DFT results

Calculations on gaseous WCl5(OtBu) (name: (tert-butoxo)pentachlorotungsten) with ωB97M-V//ωB97X-D3(BJ) yield a Cl 3p character of the orbital vacated on vertical ionization of 99 % and a hole-orbital RMS radius (vertical ionisation) of 2.1 Å.